DFT results

V_O in a TiN(001)/a-HfO2/TiN(001) stack, in amorphous HfO2, 4.3 Å from the outermost electrode layer at interface 2, site with 3 Hf nearest neighbours, areal density 8.6×10¹³ cm⁻² by HSE06 (remark: one site in one model; only its sign was checked against measurements) => shift of the electron barrier (positive if the effective work function rises) 0.00 eV